Simulation summary

With the Boltzmann equation for a metal (r2SCAN, scaled by Ziman's formula, with PBEsol's spin-orbit correction), we obtain for Ta5Ge3 (tantalum germanide) [I4/mcm, tetragonal] a phonon-limited resistivity at 77 K by Ziman's formula in r2SCAN, with any correction for spin-orbit coupling of 7.15 μΩ cm.